Computed values

When Cr at an interstitial site (Cr_{i}) in orthorhombic HZO (HfZrO4) (space group No. 65) is calculated with DD-RSH-CAM (remark: a lower state may be missing; a further charge may be stable; this method missed its lab check), the highest stable charge is 4 e and the lowest stable charge is 0.00 e.
We ran spin-polarized r²SCAN+rVV10 on geometries relaxed without spin on a short-circuited Pt(001)/BaTiO3(001)/Pt(001) capacitor with a tetragonal P4mm film (17 cation planes thick, ending in BaO, at -3% biaxial strain, fcc Pt strained to fit the film, single domain) (remark: the same calculation in HSE06 missed its lab check; an interface reacted) and found that its electron barrier (interface that the polarization points away from) is 0.51 eV, its electron barrier (interface that the polarization points toward) is 0.81 eV, its hole barrier (interface that the polarization points away from) is 1.81 eV and its hole barrier (interface that the polarization points toward) is 1.50 eV.
When a substitutional Au atom paired with a substitutional B atom (Au_{Si}–B_{Si}) in silicon (Si) (charge +1, spin 1/2, about C3v symmetry) is calculated with DD-PBE0 on HSE06 geometries (remark: sensitive to the k-mesh), the net spin on all the Au atoms is 0.12 electrons, the net spin on all the B atoms is 0.24 electrons and the net spin on all the Si atoms is 0.64 electrons.
We ran optB88-vdW//r²SCAN+rVV10 on the reaction O-H* + MoCl5 → O-MoCl4* + HCl at a full inhibitor layer of trimethoxy(propyl)silane (bound by Si(nPr)(OMe)3 + H* → SiC5H13O2* + CH4O; 1.8 per nm²) on TiN(111), with a full layer of O in the places of the next N, and H on one O in three (1.62 nm² cell) (remark: not checked against measurements) and found that its reaction energy (from the separated reactants to the adsorbed products) is -0.96 eV and its reaction energy (from the separated reactants to the separated products) is -0.55 eV.
When an isolated Cu adatom on Co(0001) covered with 0.25 ML of N is calculated with transition-state theory on r²SCAN+rVV10 with RPBE's prefactor (remark: not checked against measurements; the added element's arrangement is assumed), the rate per path of hopping in the easiest direction (25 °C) is 5.5e+09 s⁻¹, the rate per path of hopping in the easiest direction (100 °C) is 2e+10 s⁻¹ and the rate per path of hopping in the easiest direction (250 °C) is 8.7e+10 s⁻¹.
We ran LAK on r²SCAN geometries on Fd-3m Si_(1−x)C_x with x = 1.85% (9.2×10²⁰ substitutional C atoms per cm³) (periodic array of neutral dopants, at the undoped r2SCAN lattice, no spin-orbit coupling) (remark: not checked against measurements) and found that its shift on doping of the lowest level into which the conduction band edge splits is -0.013 eV, its spectral weight of the lowest level into which the conduction band edge splits is 88 %, its shift on doping of the second-lowest level into which the conduction band edge splits is 0.186 eV and its spectral weight of the second-lowest level into which the conduction band edge splits is 9 %.
We ran PBEsol + defect scattering theory on interstitial Al in Al2Sc (space group Fd-3m) (remark: not checked against measurements; a host atom left its site as it relaxed) and found that its residual resistivity in the dilute limit is 26.0 μΩ cm per at.%.
We ran PBE0-D3(BJ)//ωB97X-D3(BJ) on the gas-phase dissociative ionization e⁻ + Ir(CNMe) → Ir⁺ + CNMe + 2 e⁻ (CNMe: methyl isocyanide) (remark: not checked against measurements; a ground state's spin is unsure) and found that its thermochemical threshold energy at 0 K is 11.70 eV.
We ran r²SCAN+rVV10 on layered hexagonal phase of AlN with a boron cation fraction of 2.08%, constrained to stay flat (stress-free, one quasi-random Al47BN48 cell) and found that its effective coordination number of Al is 4.6, its mean bond length of Al is 1.940 Å, its effective coordination number of B is 3.0, its mean bond length of B is 1.595 Å, its effective coordination number of N is 4.5 and its mean bond length of N is 1.925 Å.
When CH3CHCHCH2 adsorbed on the Rh (111) facet is calculated with rev-vdW-DF2, the net Bader charge on the adsorbate is -0.06 e, the work function change on adsorption (one adsorbate per 1.01 nm²) is -0.78 eV and the highest harmonic wavenumber of the adsorbate is 3042 cm-1.
We ran rev-vdW-DF2 on an ordered monolayer of the thiol C18H38S (R-SH → RS* + H*, R = octadecyl, H* on a surface anion) on bare rutile SnO2(110) (3.11 molecules per nm², 2 per cell) (remark: this kind of calculation missed its lab check; sensitive to the slab's thickness) and found that its monolayer thickness (from the uncoated surface's top atom to the molecules', not counting H) is 13.1 Å.
We ran rev-vdW-DF2 on MoO2Cl2 adsorbed on Mo(110) precovered with 7.1 NH per nm² (1.12 nm² cell) (remark: the layer rearranges into a higher form than its reference, and a lower one may exist; an adsorbed state may be short-lived; it may split as it lands; the layer has a lower arrangement that the search missed; the search may have missed a lower arrangement of the layer) and found that its shortest bond from adsorbate Mo to surface Mo is 2.51 Å, its shortest bond from adsorbate Cl to surface Mo is 2.59 Å, its shortest bond from adsorbate O to surface Mo is 2.10 Å, its longest Mo-Cl bond length within the adsorbate is 2.53 Å and its longest Mo-O bond length within the adsorbate is 2.11 Å.
We ran r2SCAN on fcc Cu(110) roughened by a compact island of about half a monolayer of its own atoms (108 Å² surface cell) (remark: not checked against measurements) and found that its fraction of reflected electrons that keep their in-plane wavevector is 0.53 and its fraction of electrons reflected into another band is 0.00.
We ran r2SCAN on O_{i} migration in orthorhombic iridium monosilicide (IrSi) (space group No. 62) (at the highest saddle for diffusion along [010], O next to 3 Si and 1 Ir, host Si displaced off the lattice sites) and found that its vibrational energy ħω of O in the fixed host (lower of two modes across the path) is 58 meV and its vibrational energy ħω of O in the fixed host (higher of two modes across the path) is 86 meV.
We ran ωB97M-V//ωB97X-D3(BJ) on the gas-phase dissociation MoClBr3⁻ → MoClBr2⁻ + Br (remark: not checked against measurements) and found that its dissociation energy at 0 K is 2.97 eV.
We ran r2SCAN on an O atom (bonded to 1 Ga and 2 Zn; 1.49 Å from the defect) at interstitial H (charge -1; as a hydroxyl; nearest metals Ga at 2.4 Å, Zn at 2.5 Å, In at 2.6 Å, Zn at 2.7 Å and Ga at 3.1 Å) in amorphous In-Ga-Zn oxide (In:Ga:Zn = 2:1:1) (remark: such values missed their lab check; a learned potential made the glass; metals trap two of the electrons, and in HSE06 such forms are almost never as stable as charge +1; includes a lasting rearrangement of the glass) and found that its quadrupole coupling C_Q of ¹⁷O is 3.69 MHz and its field-gradient asymmetry η is 0.83.